First-principles data

[transition-state theory on rev-vdW-DF2//r2SCAN+rVV10] amorphous Si3N4 surface with 4.3 NH2 nm⁻² and 4.3 NH nm⁻², MoO2Cl2 adsorbed on a full inhibitor layer of acetic acid (bound by AcOH + NH2* → C2H3O2* + NH3; 4.3 per nm²), 1.16 nm² of surface per supercell (remark: not checked against measurements; one patch of a glass that a learned potential made; the slab has a lower form; with estimated vibrations): E_a(molecular desorption, 400 °C) in the Arrhenius rate law = 0.78 eV, log10 of the first-order rate constant for molecular desorption in s⁻¹ at 250 °C = 9.7, log10 of the first-order rate constant for molecular desorption in s⁻¹ at 400 °C = 11.4, log10 of the first-order rate constant for molecular desorption in s⁻¹ at 550 °C = 12.4
[LAK on r2SCAN geometries] non-crystalline In-Zn oxide of metal composition In:Zn = 1:3, O atom (bonded to 1 In and 3 Zn; 2.84 Å from the defect) at interstitial H (charge -1; as H on metal; nearest metals Zn at 1.6 Å, Zn at 1.8 Å, In at 2.2 Å, Zn at 2.6 Å and Zn at 3.4 Å) (remark: such values missed their lab check; a learned potential made the glass; usually not the lowest form at this charge; includes a lasting rearrangement of the glass): ¹⁷O quadrupole coupling constant (C_Q) = -3.56 MHz
[HSE06] polar o-HfO2 with 3.12% of the cations replaced by Be and 1.56% of the O sites left vacant as compensation, relaxed lattice parameters and positions (zero stress), one Hf31BeO63 SQS, no configurational averaging (remark: not checked against measurements): mean high-frequency relative permittivity = 4.34
[transition-state theory on rev-vdW-DF2//r2SCAN+rVV10] clean (110) surface of tungsten, reaction Hf(NMe2)4 → Hf(NMe2)3* + NMe2* (Hf(NMe2)4 = tetrakis(dimethylamido)hafnium) at a full inhibitor layer of benzotriazole (bound by benzotriazole → C6H5N3*; 2.0 per nm²), supercell area 1.48 nm², p_gas = 10 Pa (remark: not checked against measurements; with estimated vibrations): log10 of the forward rate constant from the adsorbed state (s⁻¹) at 250 °C = -9.4
[scalar-relativistic CCSD(T)] isolated neutral Si–Sn atom pair, zero of energy at infinitely separated atoms, lowest electronic state obtained (remark: not checked against measurements; the basis may hold a barely bound electron too tightly): interaction potential at an internuclear distance of 0.45 Å = 1773.3 eV
[LAK on r2SCAN geometries] amorphous InGaZnO_x (In/Ga/Zn molar ratio 3/1/1), O atom (bonded to 1 In, 1 Ga and 2 Zn; 3.56 Å from the defect) at an O vacancy holding one H (charge +1; as H on metal; the missing O was bonded to 2 In and 1 Zn; nearest metals In at 1.9 Å, In at 2.2 Å, Zn at 3.0 Å, Ga at 3.2 Å and In at 3.7 Å) (remark: such values missed their lab check; a learned potential made the glass; includes a lasting rearrangement of the glass): ¹⁷O quadrupole coupling constant (C_Q) = 1.79 MHz
[rev-vdW-DF2] NHNH adsorbed on Mo(321) (remark: this method missed its lab check on binding energies): ΔG of adsorption at 200 °C and a pressure of 10 Pa, harmonic adsorbate model = -2.29 eV, ΔG of adsorption at 300 °C and a pressure of 10 Pa, harmonic adsorbate model = -2.03 eV, ΔG of adsorption at 400 °C and a pressure of 10 Pa, harmonic adsorbate model = -1.77 eV
[scalar-relativistic r2SCAN] isolated neutral K–Os atom pair, lowest-energy spin-unrestricted solution found: ⟨S²⟩(R = 2.2 Å) = 3.80, ⟨S²⟩(R = 2.4 Å) = 3.80
[LDA] 3-monolayer-thick WS2 film stacked AbA/BcB/CbC from bottom to top, stacking listed bottom to top, anions in uppercase (remark: not checked against measurements): unit-cell parameter frozen at the single-layer value = 3.131 Å, potential step (top vacuum minus bottom vacuum) = -79.4 mV, out-of-plane polarization P_2D (positive upward) = -0.703 pC/m
[r²SCAN] ordered Hf0.5Zr0.5O2 (space group #65), point defect B_Zr: Q_Bader(B), q = +3 = 2.42 e, Q_Bader(B), q = -1 = 2.42 e
[CCSD(T)//ωB97X-D3(BJ)] gas-phase dissociation SeMeCl → SeCl + CH3 (remark: not checked against measurements): D_0 = 2.59 eV
[RPBE] Ni (space group Fm-3m), He trapped at a vacancy, ferromagnetic, He next to 12 Ni: smallest ħω of the three localized He modes in a rigid host lattice = 50 meV, intermediate ħω of the three localized He modes in a rigid host lattice = 50 meV, highest vibrational mode energy ħω of He (host atoms fixed) = 50 meV
[HSE06 on r2SCAN geometries] non-crystalline In-Ga oxide of metal composition In:Ga = 3:1, O atom (bonded to 2 In and 1 Ga; 3.00 Å from the defect) at an O vacancy holding one H (charge -1; as H on metal; the missing O was bonded to 4 In; nearest metals Ga at 1.6 Å, In at 2.2 Å, In at 2.3 Å, In at 2.6 Å and In at 3.7 Å) (remark: such values missed their lab check; a learned potential made the glass; it may ionize in a larger cell; metals trap two of the electrons, and in HSE06 such forms are almost never as stable as charge +1): ¹⁷O quadrupole coupling constant (C_Q) = 4.11 MHz
[r2SCAN+rVV10] AlCl adsorbed on α-cristobalite SiO2(101) with 4.9 × 10¹⁴ single silanols per cm², molecularly adsorbed at 0.61 per nm² (remark: at best metastable, as a reacted form is lower in r2SCAN+rVV10): shortest interfacial Al-O bond, adsorbate Al to substrate O = 2.09 Å, shortest O-H···Cl hydrogen bond length, from surface H to acceptor Cl = 2.37 Å, largest Al-Cl bond length change upon adsorption = 0.084 Å
[a collision-limit estimate on ωB97M-V//PBE0-D3(BJ)] the gas-phase reaction Si(CF3)Cl3 → SiCl3 + CF3 (remark: not checked against measurements): common logarithm of an upper bound on the high-pressure-limit rate constant in s⁻¹ at 200 °C = -20.1, common logarithm of an upper bound on the high-pressure-limit rate constant in s⁻¹ at 300 °C = -13.2, common logarithm of an upper bound on the high-pressure-limit rate constant in s⁻¹ at 400 °C = -8.3
[rev-vdW-DF2//r2SCAN+rVV10] bare C54-TiSi2(001), reaction Ru(tmm)(CO)3 → Ru(CO)3* + tmm* (Ru(tmm)(CO)3 = tricarbonyl(trimethylenemethane)ruthenium) at a full inhibitor layer of pyridine (bound by pyridine → C5H4N* + H*; 3.8 per nm²), less one molecule per cell,, 1.57 nm² cell (remark: not checked against measurements; from a constrained structure, not a true saddle; the inhibitors move aside, over an unknown barrier; the slab has a lower form; the true top may be higher): transition-state energy relative to the separated reactants = 1.09 eV, activation barrier from the adsorbed state = 1.66 eV, transition-state energy difference between the inhibited and uninhibited surfaces (inhibited − uninhibited, each at its best site) = 3.54 eV
[HSE06] B4NiSc (space group #55), structure optimized with r2SCAN, axes chosen so that b > a > c: ballistic conductance per unit area across the (001) plane = 0.539 ×10¹⁵ S/m², ballistic conductance per unit area across the (100) plane = 0.391 ×10¹⁵ S/m², ballistic conductance per unit area across the (010) plane = 0.275 ×10¹⁵ S/m², ballistic conductance per unit area across the (110) plane = 0.365 ×10¹⁵ S/m², ballistic conductance per unit area across the (101) plane = 0.504 ×10¹⁵ S/m², ballistic conductance per unit area across the (011) plane = 0.525 ×10¹⁵ S/m²
[ωB97M-V//ωB97X-D3(BJ)] unimolecular decomposition NbO2(OH)⁻ → OH + NbO2⁻ in vacuum (remark: not checked against measurements; spin-contaminated): energy change on dissociation at 0 K = 5.24 eV
[r2SCAN+rVV10//rev-vdW-DF2] SiCl4 adsorbed on Si-terminated tetragonal MoSi2(112) precovered with 3.2 CH per nm², slab area 1.24 × 10⁻¹⁴ cm² per cell (remark: the same calculation in rev-vdW-DF2 missed its lab check on clean surfaces): adsorption energy, with more negative values meaning stronger binding = -0.50 eV, adsorption energy difference from the bare surface (positive if weaker) = -0.07 eV
[rev-vdW-DF2] an adlayer of NH2 on Ru(10-11), 0.93 nm² cell: surface work function at 9.7 adsorbates/nm² = 2.50 eV, Δq_Bader per adsorbate (mean, negative for electron gain) at 9.7 nm⁻² = -0.39 e, surface work function at 10.8 adsorbates/nm² = 2.40 eV, Δq_Bader per adsorbate (mean, negative for electron gain) at 10.8 nm⁻² = -0.39 e, surface work function at 11.9 adsorbates/nm² = 2.73 eV, Δq_Bader per adsorbate (mean, negative for electron gain) at 11.9 nm⁻² = -0.38 e
[ωB97M-V/C-PCM//B3LYP-D4 with no outer waters and a literature proton hydration energy] aqueous half-reaction [CuO(H2O)4]⁺ + e⁻ ⇌ [Cu(OH)2(H2O)3] (remark: the same calculation in ωB97M-V/SMD missed its lab check): standard reduction potential vs. SHE = 1.99 V
[B3LYP-D4/C-PCM] transition state in the aqueous cleavage of the Ge-H bond of GeH(GeH3)2-H (a cluster model of germanium) by F⁻, 2 further explicit waters, etchant at 1 mol/L, direct path with no adduct; at this point: Ge-F forms, Ge-H breaks and H transfer: Ge–H distance to the leaving group = 2.175 Å, abs(ν_imag) = 485 1/cm, r(Ge–F, forming) = 1.889 Å, attack angle relative to the bond to the leaving group = 175 degrees
[rev-vdW-DF2] TaH(CH3)3Cl* + H* → Ta(CH3)3Cl* + H2* on Al-terminated Al3Ta(110) (remark: this method missed its lab check; the saddle is only one stage's, and another may be higher; DFT didn't follow the whole path): activation energy relative to the separately adsorbed reactants = 0.84 eV
[r2SCAN-D4//ωB97X-D3(BJ)] the gas-phase dissociation HfCp2Me2 → HfCp2Me + CH3 (remark: not checked against measurements): D_0 = 2.68 eV
[PBEsol on HSE06 geometries] GaInO4Zn (space group #10), Al_Ga–V_Ga, Ga and Zn ordered in rows, charge -2, spin 1/2, about Cs symmetry, nucleus: O with 1 Al at 1.83 Å and 2 Zn at 2.08 Å, with the most spin: isotropic ¹⁷O hyperfine constant A_iso = -24.9 MHz, anisotropic ¹⁷O hyperfine coupling constant b (A∥ = a + 2b) = -75.6 MHz, ¹⁷O quadrupole coupling constant = -5.43 MHz, Voronoi spin population of the atom = 0.509 electrons
[HSE06] O-site F in amorphous Ga-Zn mixed oxide ([Ga]:[Zn] = 2:1), at an O site originally bonded to Zn at 1.93 Å, Ga at 1.93 Å, Ga at 1.95 Å, Zn at 2.08 Å, Fermi level at the conduction band minimum, against ½F2 and ½O2 (remark: a learned potential made the glass; not checked against measurements; one site in one model; may include the glass's own relaxation): formation energy in charge state +1 = -0.09 eV, formation energy in charge state -1 = 0.22 eV
[HSE06 on r2SCAN+rVV10 geometries] free-standing (100) slab of monoclinic (P21/c) HfO2 with 6 cation layers, uncovered surfaces, 1×2 periodic cell (remark: not checked against measurements; the k-mesh can miss a band edge): average ionization potential of the two surfaces = 8.28 eV, E_ea averaged over the two sides = 3.02 eV, calculated band gap (counting any surface states) = 5.25 eV
[LDA on r2SCAN+rVV10 geometries] ferroelectric Pca2_1 ZrO2(001) film sandwiched between Pt(111) electrodes under short-circuit conditions, single-domain slab with 8 cation planes, fcc platinum strained to fit it, atomically abrupt interfaces, polarization measured from the cubic fluorite structure (remark: the same calculation in HSE06 missed its lab check; the electrode is strained by up to 5.3%; an electrode reconstructed): electron barrier Φ_e at the interface with negative bound polarization charge = 2.26 eV, electron barrier height for polarization directed toward the interface = 2.34 eV, φ_Bp at the interface where P points from the electrode into the film = 1.52 eV, hole injection barrier at the electrode to which the polarization points = 1.44 eV
[r²SCAN] V_In + 2 H near the a-Al2O3/a-In3GaZn2O8 interface, d_int = 2.3 Å (in a-In3GaZn2O8, from interface #1) (remark: one site in one model; includes a wider rearrangement of the stack; not checked against measurements): energy gained by binding 2 separate interstitial H atoms from 5.3 Å into a-In3GaZn2O8 (positive if bound), E_F at the top of the a-In3GaZn2O8 valence band = -0.52 eV, energy gained by binding 2 separate interstitial H atoms from 5.3 Å into a-In3GaZn2O8 (positive if bound), E_F at the bottom of the a-In3GaZn2O8 conduction band = 1.17 eV
[HSE06 on r2SCAN geometries] amorphous InGaZnO_x (In/Ga/Zn molar ratio 3/1/2), Ga atom (bonded to 5 O; 2.44 Å from the defect) at interstitial H (charge -1; as a hydroxyl; nearest metals Ga at 2.4 Å, In at 2.6 Å, Zn at 2.7 Å, In at 2.7 Å and In at 2.9 Å) (remark: such values missed their lab check; a learned potential made the glass; metals trap two of the electrons, and in HSE06 such forms are almost never as stable as charge +1; includes a lasting rearrangement of the glass): ⁷¹Ga quadrupole coupling C_Q (eQV_zz/h) = -32.7 MHz
[ωB97M-V/SMD//B3LYP-D4] first intermediate in the aqueous cleavage of the Ti-O bond of Ti(OH)3-OTi(OH)3 (a cluster model of TiO2) by HF2⁻ with NH4⁺, 3 further explicit waters, etchant at 1 mol/L, its parts already together, a path on which the metal first binds the new group; at this point: with the bond whole and a new group other than water on the metal: Wiberg bond index (WBI) for the Ti-O bond to the departing group = 0.91, IAO net charge q(Ti) of the central atom = 1.55 e, net atomic charge of the leaving O from IAO population analysis = -0.73 e, WBI(Ti–F, new bond) = 0.69
[PBE0-D3(BJ)] gaseous SnCl3(NCO): total dipole moment = 0.88 D, energy of the highest-lying occupied molecular orbital = -9.31 eV, calculated H-L gap = 6.27 eV, E_ZPE = 44.7 kJ mol⁻¹, standard-state entropy at 298 K = 425 J/(mol K), calculated harmonic wavenumber of the strongest IR absorption band = 2346 1/cm